Simulation summary

- LaPt in Cmcm, on the lattice of ZrPt: GGA-PBE density of states within about 0.2 eV of the Fermi energy 0.577 states/eV per atom, mean Fermi speed 6.178 10⁵ m/s
- trigonal Mo₃VN₄ in P3̄m1, +1% biaxial strain parallel to (0001): r²SCAN computed band gap 0.00 eV
- cubic Al₄AsP₃ in P4̄3m: r²SCAN (remark: without LO-TO splitting) highest phonon wavenumber at q = 0 (without LO–TO splitting) 429 cm-1
- trigonal TaScP₂ in P3̄m1, +1% biaxial strain parallel to (0001): PET-MAD-S 1.6 (machine-learned potential) average volume per atom 17.7 Å3/atom